Simulation summary

Compound, System, Theory, Remark, Result
gaseous AlCl2(AsH3), name: (arsine)dichloroaluminium, ωB97M-V//ωB97X-D3(BJ), not checked against measurements, ionisation energy (vertical) 7.35 eV; adiabatic ionization energy (AIE) 6.22 eV; EA_vert 1.23 eV; adiabatic electron affinity (anion is a weakly bound complex of fragments) 2.22 eV; E(neutral) − E(anion) at the optimised anion geometry (weakly bound fragments) 2.96 eV
gaseous Ni(NH3), name: amminenickel, PBE0-D3(BJ)//ωB97X-D3(BJ), "not checked against measurements; a ground state's spin is unsure; not a one-electron transition, so may not be a spectrum's first strong band", ionisation energy (vertical) 5.82 eV; EA_vert 0.35 eV
gaseous Mn(allyl), name: (allyl)manganese, ωB97M-V//ωB97X-D3(BJ), not checked against measurements, ionisation energy (vertical) 6.81 eV; adiabatic ionization energy (AIE) 6.63 eV; EA_vert 0.76 eV; EA_adiab 0.84 eV; VDE of the anion 1.29 eV
gaseous AlMe3(py), name: trimethyl(pyridine)aluminium, PBE0-D3(BJ)//ωB97X-D3(BJ), not checked against measurements, ionisation energy (vertical) 8.32 eV; adiabatic ionization energy (AIE) 7.42 eV; EA_vert 0.38 eV; EA_adiab 0.83 eV; VDE of the anion 1.08 eV
gaseous In(C5Me5)Me, name: methyl(pentamethylcyclopentadienyl)indium, r²SCAN-D4//ωB97X-D3(BJ), not checked against measurements, ionisation energy (vertical) 5.93 eV; adiabatic ionization energy (AIE) 5.56 eV; EA_vert 0.83 eV
gaseous NiCl2(C2H4), name: dichloro(ethylene)nickel, PBE0-D3(BJ)//ωB97X-D3(BJ), not checked against measurements, ionisation energy (vertical) 9.97 eV; adiabatic ionization energy (rearranged cation) 9.16 eV; EA_vert 2.39 eV; EA_adiab 2.75 eV; VDE of the anion 3.10 eV
gaseous Ti(OtBu), name: (tert-butoxo)titanium, B2GP-PLYP-D3(BJ)//ωB97X-D3(BJ), not checked against measurements; a ground state's spin is unsure; spin-contaminated, ionisation energy (vertical) 5.85 eV; adiabatic ionization energy (rearranged cation) 6.00 eV; EA_vert 0.48 eV; EA_adiab 0.73 eV
gaseous InMeCl2, name: dichloro(methyl)indium, ωB97M-V//ωB97X-D3(BJ), not checked against measurements, ionisation energy (vertical) 10.79 eV; adiabatic ionization energy (AIE) 9.89 eV; EA_vert 0.17 eV; EA_adiab 1.60 eV; VDE of the anion 2.63 eV
gaseous Ga(OAc), name: (acetato)gallium, r²SCAN-D4//ωB97X-D3(BJ), not checked against measurements, ionisation energy (vertical) 9.00 eV; adiabatic ionization energy (AIE) 8.77 eV
gaseous GeMe(OMe)2, name: dimethoxo(methyl)germanium, r²SCAN-D4//ωB97X-D3(BJ), not checked against measurements, ionisation energy (vertical) 7.73 eV; adiabatic ionization energy (AIE) 6.67 eV; EA_vert 1.05 eV; EA_adiab 1.88 eV; VDE of the anion 2.47 eV
gaseous MnBr3, name: manganese tribromide, PBE0-D3(BJ)//ωB97X-D3(BJ), not checked against measurements, ionisation energy (vertical) 10.09 eV; adiabatic ionization energy (rearranged cation) 9.48 eV; EA_vert 3.97 eV; EA_adiab 4.54 eV; VDE of the anion 4.81 eV
gaseous W(C6H6), name: (benzene)tungsten, ωB97M-V//ωB97X-D3(BJ), not checked against measurements; a ground state's spin is unsure, ionisation energy (vertical) 5.81 eV; adiabatic ionization energy (AIE) 5.82 eV; EA_vert 0.77 eV; EA_adiab 0.81 eV; VDE of the anion 0.78 eV
gaseous FeCp(SiH3)(CO)2, name: dicarbonyl(cyclopentadienyl)(silyl)iron, PBE0-D3(BJ)//ωB97X-D3(BJ), not checked against measurements, ionisation energy (vertical) 7.95 eV; EA_adiab 0.60 eV; VDE of the anion 1.14 eV
gaseous MoEt, name: ethylmolybdenum, CCSD(T)//ωB97X-D3(BJ), not checked against measurements, ionisation energy (vertical) 7.18 eV; adiabatic ionization energy (rearranged cation) 6.65 eV; EA_vert 0.60 eV; EA_adiab 0.63 eV; VDE of the anion 0.61 eV
gaseous CoH(chd), "name: (1,3-cyclohexadiene)hydridocobalt", ωB97M-V//ωB97X-D3(BJ), not checked against measurements, ionisation energy (vertical) 7.52 eV
gaseous MoClBr2, name: dibromochloromolybdenum, B2GP-PLYP-D3(BJ)//ωB97X-D3(BJ), not checked against measurements, ionisation energy (vertical) 8.73 eV; adiabatic ionization energy (AIE) 8.58 eV; EA_vert 1.88 eV; EA_adiab 2.52 eV; VDE of the anion 3.08 eV